Computed values

formula & symmetry & system & method & DOS within ~0.2 eV of EF [states/eV per atom] \\
\hline
monoclinic HfTi₃Si₄ & Pm, #6 & biaxially strained by -3% in the (001) plane & MS2 & 0.289 \\